First-principles data

monoclinic ZrO2 [P21/c], Al on Zr's site next to a vacancy of O, charge 0, spin 1/2, on the O site with 3 Zr at a mean 2.09 Å, about C1 symmetry, nucleus: O with 1 Al at 1.92 Å and 2 Zr at 2.04 to 2.07 Å, 3.7 Å from the atom with the most spin
functional: r²SCAN on HSE06 geometries
remark: the sign means little, as η is near 1
eQV_zz/h at the ¹⁷O nucleus: 0.60 MHz